First-principles data

TlPbI₃ [Cmcm, #63]
functional: r²SCAN+rVV10
net magnetic moment μ: 0.00 μB/atom

In₃WO₆ [C222₁, #20]
functional: DFT-r2SCAN
crystallographic density Dx: 7.34 g cm⁻³
energy above the convex hull of competing phases: 49 meV/atom
E_coh: 5.04 eV per atom
DOS at the Fermi level: 0.06 per eV per atom

TiCoB [Pnma, #62]
functional: the RPA on formation and cohesion (on r²SCAN's orbitals)
RPA atomization energy per atom: 5.43 eV per atom

ZrMoO5 [Pnma]
functional: r²SCAN+rVV10
computed bandgap: 3.02 eV